First-principles data

crystal  case  functional  remark  normal stress under 24% tensile strain [GPa]
Sb substituting for Cu at the Σ9 (221)[1-10] symmetric tilt grain boundary in fcc Cu  one Sb atom per 0.39 nm² of boundary, pulled along its normal at 0 K with the lateral lattice held, 80-site bicrystal 5.1 Å across at its narrowest with boundaries 12 Å apart, strain counted from the clean bicrystal's length, tension positive  GGA-PBEsol  not fully relaxed  9.2